Calculated properties

Zn₁₆SbSe₁₅ (Cm) / DFT-PBEsol / net magnetization 0.0 μB/atom
ordered PbZr₀.₄Ti₀.₆O₃ (Cmm2) / hybrid DFT (HSE06) / net magnetization 0.0 μB/atom
Na₂SnBi (Pbcm) / r2SCAN+rVV10 / net magnetization 0.0 μB/atom
LiV₆Se₈ (P1) / r2SCAN+rVV10 (remark: the magnetic order is undecided) / net magnetization 0.2 μB/atom
Ba₂₄Ge₇O₃₆(NO₄) (I4̄m2) / DFT (r2SCAN) (remark: the magnetic order is undecided) / net magnetization 0.0 μB/atom
KYP2O7 (Cmcm) / DFT (r2SCAN) / net magnetization 0.0 μB/atom
Pd₅ZnSe (P4/mmm) / DFT (r2SCAN) / net magnetization 0.0 μB/atom
HfOS (P2₁3) / DFT (r2SCAN) / net magnetization 0.0 μB/atom